DFT results

Ag2Al5 (R-3m)
functional: DFT-PBE
remark: doubtful
density of states within about 0.4 eV of the Fermi level: 0.357 states/eV per atom